Task: estimate the HSE06 result for KCuF5 (space group Immm, orthorhombic).
Answer: theoretical minimum direct band gap 2.66 eV

Q: What does r2SCAN+U give for Mn6O11F (space group Amm2)?
A: The shear modulus is 106 GPa, the modulus of elasticity in tension is 274 GPa, the ν is 0.29, the ρ is 5.08 g/cm3, the inverse volume compressibility is 221 GPa and the universal elastic anisotropy (AU) is 1.9.